Simulation summary

With PBE+D3(BJ), we obtain for Ga$_{6}$In$_{2}$S$_{3}$Se$_{5}$ (P3m1, no. 156) (ε_[11-20] = -0.8%, uniaxial) an avg. transverse strain ε$_{T}$ of 0.175 %.
Calculations on ordered Sn$_{0.125}$Ge$_{0.625}$Si$_{0.25}$ (P3m1, no. 156) (ε_[0001] = -1%, uniaxial) with DFT-r2SCAN yield an avg. transverse strain ε$_{T}$ of 0.152 %.
Calculations on In2PAs (P-4m2) (+3% uniaxial strain along [001]) with DFT-PBEsol yield an avg. transverse strain ε$_{T}$ of -0.993 %.
With r²SCAN+D3(BJ), we obtain for S$_{3}$Se$_{4}$Sn$_{4}$Te (P3m1, no. 156) (ε_[0001] = -1.5%, uniaxial) an avg. transverse strain ε$_{T}$ of 0.137 %.
Calculations on GaIn$_{5}$SSe$_{5}$ (P3m1, no. 156) (ε_[1-100] = -1.5%, uniaxial) with PBE+D3(BJ) yield an avg. transverse strain ε$_{T}$ of 0.416 %.
Calculations on ordered Sn$_{0.2}$Si$_{0.8}$C (P3m1, no. 156) (ε_[11-20] = +1.5%, uniaxial) with DFT-PBEsol yield an avg. transverse strain ε$_{T}$ of -0.249 %.
Calculations on B$_{2}$NP (P3m1, no. 156) (ε_[1-100] = +0.5%, uniaxial) with DFT-PBEsol yield an avg. transverse strain ε$_{T}$ of -0.068 %.
Calculations on ordered Ge$_{0.125}$Si$_{0.875}$C (P3m1, no. 156) (ε_[0001] = -2.25%, uniaxial) with DFT-PBE yield an avg. transverse strain ε$_{T}$ of 0.218 %.
With DFT-PBE, we obtain for Al$_{3}$AsP$_{2}$ (P3m1, no. 156) (ε_[0001] = -1%, uniaxial) an avg. transverse strain ε$_{T}$ of 0.196 %.
Calculations on Ga5AlN6 (R3) (-1% uniaxial strain along [0001]) with DFT-r2SCAN yield an avg. transverse strain ε$_{T}$ of 0.201 %.
Calculations on CdSnP2 (R3m) (+1.5% uniaxial strain along [0001]) with DFT-PBEsol yield an avg. transverse strain ε$_{T}$ of -0.336 %.
Calculations on Cu$_{2}$O (R-3m, no. 166) (ε_[1-100] = +2.4%, uniaxial) with DFT-PBEsol yield an avg. transverse strain ε$_{T}$ of -1.291 %.
Calculations on AlB2-type B$_{2}$Hf (ε_[0001] = +0.8%, uniaxial) with DFT-r2SCAN yield an avg. transverse strain ε$_{T}$ of -0.150 %.
Calculations on TiIrO4 (I-4m2) (+2% uniaxial strain along [110]) with DFT-PBE yield an avg. transverse strain ε$_{T}$ of -0.833 %.
With DFT-r2SCAN, we obtain for ordered CdSe$_{0.75}$Te$_{0.25}$ (P3m1, no. 156) (ε_[0001] = +3%, uniaxial) an avg. transverse strain ε$_{T}$ of -0.902 %.
Calculations on wurtzite CdTe (P6$_{3}$mc, no. 186) (ε_[0001] = -1.5%, uniaxial) with DFT-PBE yield an avg. transverse strain ε$_{T}$ of 0.422 %.
With DFT-PBEsol, we obtain for As$_{2}$Ba$_{2}$Mn$_{3}$O$_{2}$ (I-4m2, no. 119) (ε_[110] = -3%, uniaxial) an avg. transverse strain ε$_{T}$ of 0.945 %.
With DFT-r2SCAN, we obtain for CoMn (P-6m2, no. 187) (ε_[0001] = -1.5%, uniaxial) an avg. transverse strain ε$_{T}$ of 0.367 %.
Calculations on ordered Ga$_{1.5}$Al$_{0.5}$O$_{3}$ (R3, no. 146) (ε_[11-20] = +1.2%, uniaxial) with DFT-PBEsol yield an avg. transverse strain ε$_{T}$ of -0.343 %.
Calculations on In5GaN6 (P3m1) (-1% uniaxial strain along [11-20]) with DFT-r2SCAN yield an avg. transverse strain ε$_{T}$ of 0.300 %.
With DFT (LDA), we obtain for SnGe3 (P3m1) (+1% uniaxial strain along [0001]) an avg. transverse strain ε$_{T}$ of -0.210 %.
Calculations on PtSe$_{6}$Sn$_{2}$ (P-3m1, no. 164) (ε_[11-20] = +1.2%, uniaxial) with PBE+D3(BJ) yield an avg. transverse strain ε$_{T}$ of -0.514 %.
Calculations on In3GaSe4 (I-42m) (-1.5% uniaxial strain along [001]) with DFT-r2SCAN yield an avg. transverse strain ε$_{T}$ of 0.406 %.
Calculations on Al3PAs2 (P3m1) (-1% uniaxial strain along [11-20]) with DFT-PBE yield an avg. transverse strain ε$_{T}$ of 0.243 %.